Computed values

Within optB88-vdW//rev-vdW-DF2, the reaction Ru(acac)2(CO)₂* → Ru(CH₃C(O)CHC(CH₂)O)(acac)(CO)₂* + H* on Ru(0001) precovered with 15.7 Zn per nm² (1.59 nm² cell, acac: acetylacetonate) (remark: the same calculation in rev-vdW-DF2 missed its lab check on clean surfaces' barriers; it binds differently on the clean surface) is found to have a change in transition-state energy from the clean surface, with both energies relative to the gas of 3.60 eV. Within r2SCAN+rVV10//rev-vdW-DF2, the reaction HCOOH* → HCOO* + H* on Mo(321) precovered with 2.4 (Cp) per nm² (1.67 nm² cell) (remark: the same calculation in rev-vdW-DF2 missed its lab check on clean surfaces' barriers; the layer has a lower arrangement that the search missed; the clean surface's cell may differ in width) is found to have a change in transition-state energy from the clean surface, with both energies relative to the gas of -0.26 eV. the reaction HCOOH* → HCO* + OH* on Ir(111) precovered with 1.9 hfac per nm² (1.61 nm² cell, hfac: hexafluoroacetylacetonate) was studied in RPBE//rev-vdW-DF2 (remark: the clean surface's cell may differ in width), where its change in transition-state energy from the clean surface, with both energies relative to the gas equals 0.67 eV. the reaction Co(tmeda)Cl2* → Co(CH3N(CH2)CH2CH2N(CH3)CH3)Cl2* + H* on Si-terminated CoSi2(111) precovered with 8.1 Cl per nm² (1.49 nm² cell, tmeda: tetramethylethylenediamine) was studied in optB88-vdW//rev-vdW-DF2 (remark: the same calculation in rev-vdW-DF2 missed its lab check on clean surfaces' barriers; the barrier may be far too high, as the path may not begin at the reactant's lowest pose; the surface itself rearranges; the clean surface was searched harder than the layer; it binds differently on the clean surface), where its change in transition-state energy from the clean surface, with both energies relative to the gas equals 2.28 eV. the reaction Sc(Me-amd)Cp2* → Sc(CH3NC(CH3)NCH2)Cp2* + H* on Al/Sc-terminated Al3Sc(111) precovered with 6.9 CH3 per nm² (2.03 nm² cell, Me-amd: N,N'-dimethylacetamidinate) was studied in r2SCAN+rVV10//rev-vdW-DF2 (remark: the same calculation in rev-vdW-DF2 missed its lab check on clean surfaces' barriers; it binds differently on the clean surface), where its change in transition-state energy from the clean surface, with both energies relative to the gas equals 1.10 eV. Within optB88-vdW//rev-vdW-DF2, SiH₂I₂* ⟶ SiHI₂* + H* on a 6.3 nm⁻² Cl-precovered, Si-terminated PtSi(011) surface (b < a < c) (1.58 nm² cell) (remark: the same calculation in rev-vdW-DF2 missed its lab check on clean surfaces' barriers; the surface itself rearranges; it binds differently on the clean surface) is found to have a change in transition-state energy from the clean surface, with both energies relative to the gas of 1.18 eV. the reaction Ti(N(CH3)2)4* → Ti(CH3NCH2)(N(CH3)2)3* + H* on Si-terminated C54-TiSi2(111) precovered with 3.9 N(CH3)2 per nm² (1.82 nm² cell) was studied in rev-vdW-DF2 (remark: this method missed its lab check on clean surfaces' barriers; the search may have missed a lower arrangement of the layer; it binds differently on the clean surface), where its change in transition-state energy from the clean surface, with both energies relative to the gas equals 1.62 eV. the Ni(CO)₄* → Ni(CO)₃* + CO* step on a mixed Al/Ni-terminated NiAl(110) slab carrying 10.7 co-adsorbed H per nm² (0.94 nm² cell) was studied in rev-vdW-DF2 (remark: this method missed its lab check on clean surfaces' barriers; the saddle has no imaginary mode on a rigid slab; the layer rearranges into a higher form than its reference, and a lower one may exist; the clean surface was searched harder than the layer; the clean surface's value is doubtful), where its change in transition-state energy from the clean surface, with both energies relative to the gas equals 1.35 eV. Within RPBE//rev-vdW-DF2, the reaction Si2H6* → SiH3SiH2* + H* on Co/Si-terminated CoSi(100) precovered with 0.6 iPr-dad per nm² (1.56 nm² cell, iPr-dad: 1,4-diisopropyl-1,4-diazabutadiene) (remark: the clean surface's value is doubtful; the clean surface's cell may differ in width) is found to have a change in transition-state energy from the clean surface, with both energies relative to the gas of 0.13 eV. Within rev-vdW-DF2, the reaction NiCp(NO)* → Ni(Cp)* + NO* on Si-terminated NiSi2(111) precovered with 5.2 CH3 per nm² (1.15 nm² cell) (remark: this method missed its lab check on clean surfaces' barriers; it binds differently on the clean surface) is found to have a change in transition-state energy from the clean surface, with both energies relative to the gas of 0.64 eV. the reaction CH3CH2I* → CH3CHI* + H* on Rh(111) precovered with 1.9 (Cp) per nm² (1.57 nm² cell) was studied in r2SCAN+rVV10//rev-vdW-DF2 (remark: the same calculation in rev-vdW-DF2 missed its lab check on clean surfaces' barriers; only an estimate, as no saddle converged; the slab's lower magnetic state isn't used; a reactant or product has no intact minimum; the clean surface's cell may differ in width; the clean surface's value is doubtful; further bonds break past the saddle), where its change in transition-state energy from the clean surface, with both energies relative to the gas equals 0.25 eV. Within RPBE//rev-vdW-DF2, the elementary step SiH₃Cl* → SiH₂Cl* + H* on NiSi(111) (Ni/Si termination, Cl precoverage 6.9 nm⁻²) (1.16 nm² cell) (remark: the clean surface's value is doubtful; it binds differently on the clean surface) is found to have a change in transition-state energy from the clean surface, with both energies relative to the gas of 0.93 eV.